crystal & case & theory & remark & activation barrier [eV] & reverse barrier (from the adsorbed products) [eV] & overall barrier (largest rise from any state to a later one, desorption included) [eV] \\
\hline
a-SiO2 at a surface coverage of 4.1 OH/nm² & reaction O-H* + O-Al(OiPr)2* → (O)2Al(OiPr)* + iPrOH (later ligand exchange; following O-H* + Al(OiPr)3 → O-Al(OiPr)2* + iPrOH; the grafted Al is bonded to one O and one OH of the surface), slab area 1.45 nm² per cell & rev-vdW-DF2//r2SCAN+rVV10 & r2SCAN+rVV10 missed its lab check on barriers; one patch of a glass that a learned potential made & 0.06 & 0.22 & 1.83 \\